DFT results

Within HSE06 hybrid DFT, a Cu4Pt5Mo(101) slab (P4/mmm) (10.9 Å film) is found to have a work function φ of 4.9 eV.